First-principles data

At the r²SCAN+rVV10 level, the reaction Ga-O + HCl → Ga-Cl + H-O of one molecule with one Ga-O bond in amorphous-phase Ga2O3 (at one 2.03 Å bond picked for a low transition state, with the attacked Ga bonded to 5 O, and the leaving O to 4 Ga at angles of 92°, 94° and 138° to the bond, before the molecule comes) (remark: a learned potential made the glass) shows a Bader charge on the attacked Ga atom of 1.96 e and a net Bader charge on the departing O of -1.32 e.